| Compound | System | Functional | Remark | Result |
|---|---|---|---|---|
| freestanding HfO<sub>2</sub> membrane with (111) faces and 6 cation layers, derived from the monoclinic P21/c polymorph | clean surface | r²SCAN+rVV10 | not checked against measurements | surface formation energy (mean of both faces) 1.73 J/m2; energy difference E − E<sub>m</sub> (m: bulk monoclinic P21/c phase) 437.7 meV per cation; absolute difference in E<sub>vac</sub> between the top and bottom surfaces 0.00 eV |
| free-standing (110) slab of tetragonal (P42/nmc) ZrO<sub>2</sub> with 6 cation layers | indexed with a = 3.6 Å, b = 3.6 Å, c = 5.2 Å, 1 × (O → NH) per 26 Å² on each surface | LDA on r²SCAN+rVV10 geometries | not checked against measurements; it may have no barrier to the lower form; only metastable | surface formation energy (mean of both faces, relative to the crystal and free NH3 and H2O at 0 K) 2.69 J/m2; excess energy over the bulk monoclinic (P21/c) polymorph and free NH<sub>3</sub> and H<sub>2</sub>O molecules at 0 K 794.8 meV per cation; reaction energy ΔE per replacement of O with NH on the pristine film, consuming NH<sub>3</sub> and releasing H<sub>2</sub>O (negative if favourable) 0.887 eV |